In3Al2P3Sb2 [R3m] by DFT-r2SCAN (remark: without LO-TO splitting) => highest Γ-point phonon frequency 429 cm-1
CsAg2F3 [Immm] by DFT-r2SCAN => softest optical mode frequency at q = 0 (negative if unstable) 42.57 cm-1
TiW2O8 [P-3m1] by vdW-DF-C09 => directionally averaged hole effective mass (harmonic mean) 3.753 m₀
CdGeSe2 [P4/mmm] by SevenNet-0 (machine-learned potential) => G_VRH 32.40 GPa, VRH-averaged elastic modulus E 81.98 GPa, elastic modulus C11 98.25 GPa, elastic modulus C12 50.71 GPa, elastic modulus C13 25.90 GPa, elastic modulus C33 122.1 GPa
ScTlGeI6 [P312] by DFT-HSE06 => theoretical E_g^dir 3.135 eV
Cu2MnSnTeSe3 [Cm] by DFT (LDA) => theoretical E_g 0.00 eV
B2NP [P3m1], +2% biaxial strain in the (10-10) plane by rSCAN => theoretical E_g 0.44 eV
GaAl3P2Sb2 [R3m] by PET-MAD-S 1.6 (machine-learned potential) => softest optical mode frequency at q = 0 (negative if unstable) 45.06 cm-1
TiPdCu [I4mm] by optPBE-vdW => density of states within about 0.2 eV of the Fermi energy 0.662 states/eV per atom, mean carrier speed at the Fermi energy 2.738 10⁵ m/s
HfSi2Ge3N8 [C2/m] by DFT-r2SCAN => directionally averaged hole effective mass (harmonic mean) 0.502 m₀, mixing enthalpy with respect to R-3m Si3Ge3N8 and R-3m Hf3Ge3N8 115.6 meV/atom
Mg2CdN2 [C2/m], on the lattice of Mg2ZnN2 by DFT-PBEsol => theoretical E_g 0.79 eV
ZrTi2CuIn2 [I4/mmm] by DFT-r2SCAN => atomic volume 18.3 Å³ per atom